Within r2SCAN on HSE06 geometries, a silicon atom occupying a hafnium lattice site neighboring a carbon atom occupying an oxygen lattice site (SiHf–CO) in o-HfO2 (Pca2_1) (charge -1, spin 1/2, on the O site with 4 Hf at a mean 2.18 Å, about C1 symmetry, nucleus: O with 1 Si at 1.69 Å and 2 Hf at 2.07 to 2.24 Å, 2.64 Å from the atom with the most spin) (remark: this charge is never the stable one; the electron may be partly the host's own) is found to have a quadrupole coupling eQVzz/h of ¹⁷O of 3.26 MHz and a net spin on the atom (in its Voronoi cell) of 0.032 electrons.